compound	space group	theory	shear modulus [GPa]	Young's modulus [GPa]	Poisson ratio	density [g/cm³]	hydrostatic bulk modulus [GPa]	universal anisotropy index
Sc3ZrC2S2	P3m1	r2SCAN	104	252	0.21	4.24	143	0.01
C12H13BN8	P2_1	r2SCAN+rVV10	7.5	19.1	0.28	1.48	14.0	1.9
Ti5N2	C2/c	r2SCAN	96.7	247	0.28	4.83	183	0.49
EuAl2Ge	Pnma	r2SCAN	47.4	113	0.19	5.36	59.7	0.23